First-principles data

[B3LYP-D4/C-PCM with no outer waters] [Ce(NO3)(H2O)8]³⁺ complex in water, tricapped trigonal prismatic, singlet, ligand bound by 1 O; ligand, in any protonation state: nitrate: harmonic wavenumber of the highest-frequency mode = 3815 cm⁻¹
[DFT (PBEsol)] (101) surface of α-cristobalite SiO2 with 4.9 Q³ silanols/nm², band of the Si-O stretch of OH bonded to Hf and Si (one mode per cell) at the reacting site after the step O-Hf(OMe)3* + H2S → O-Hf(OMe)2(SH)* + MeOH (earlier: Hf(OMe)4 monomer binds at O-H and loses OMe as MeOH), 1.6 nm² supercell (remark: such values missed their lab check in r2SCAN+rVV10; the product may have lower forms; less sure, as it couples to atoms that were held): ω_harm = 816 cm⁻¹
[LAK on r2SCAN geometries] amorphous InGaZnO4 of low density (5.24 g/cm³), O atom (bonded to 3 In and 1 Zn; 3.37 Å from the defect) at an O vacancy with one H 4.2 Å away (charge -1; as H on metal; the missing O was bonded to 2 In and 1 Zn; the metals nearest to the vacant site are In at 1.6 Å, In at 1.8 Å, Zn at 2.2 Å, Zn at 2.6 Å and In at 3.4 Å) (remark: such values missed their lab check; a learned potential made the glass; metals trap two of the electrons, and in HSE06 such forms are almost never as stable as charge +1; the sign means little, as η is near 1): C_Q(¹⁷O) = -3.28 MHz
[optB88-vdW//rev-vdW-DF2] the reaction Ir(hfac)(CO)2(g) + CH3CH2I(g) + 3/2 H2(g) → Ir(s) + 2 CF3CHO(g) + C2H2(g) + 2 CO(g) + CH4(g) + HI(g), hfac: hexafluoroacetylacetonate (remark: this method missed its lab check, putting depositions too far uphill): E_elec(products) − E_elec(reactants) = 4.23 eV, Gibbs free energy change at 200 °C for gaseous reactants and products each at 1 bar = 1.12 eV, Gibbs free energy change at 300 °C for gaseous reactants and products each at 1 bar = 0.52 eV, Gibbs free energy change at 400 °C for gaseous reactants and products each at 1 bar = -0.07 eV